Computed values

r2SCAN+rVV10 gives PbI2 in No. 227 an indirect-gap exciton binding energy corrected for screening by lattice polarization of 0.0838 eV, a phonon-screened binding energy E_b of the lowest-energy exciton of 0.0838 eV, a radius of the lowest-energy exciton including ionic screening of 8.9 Å, a phonon energy ħω below which 90% of the lattice screening arises of 15 meV and a relative reduction in the lowest exciton's binding energy due to phonon screening of 47 %.